When Sc3BiTe2 (110) (space group I4/mmm) (d_slab = 5.8 Å) is calculated with HSE06, the calculated bandgap energy is 0.00 eV.
When Y3Sn7 (010) (space group Cmmm) (d_slab = 13.1 Å) is calculated with HSE06, the calculated bandgap energy is 0.00 eV.
We ran PBEsol on Zr2CoNi2PdGe3 (space group Amm2) and found that its calculated bandgap energy is 0.00 eV.
When a (101) film of IrAuSn4 (about 11 Å thick ({111} on the underlying cubic axes), with In for the outermost Sn) is calculated with PBEsol, the calculated bandgap energy is 0.00 eV.
We ran HSE06 on Sc2Pt3Sn (10-10) (space group P-3m1) (d_slab = 8.0 Å) and found that its calculated bandgap energy is 0.00 eV.
When PdNb2Se6 (space group C2/m) is calculated with HSE06, the calculated bandgap energy is 0.00 eV.
We ran TM on Lu6In2O (space group Fm-3m) and found that its calculated bandgap energy is 0.00 eV.
We ran LDA on V7Sn (space group I4/mmm) and found that its calculated bandgap energy is 0.00 eV.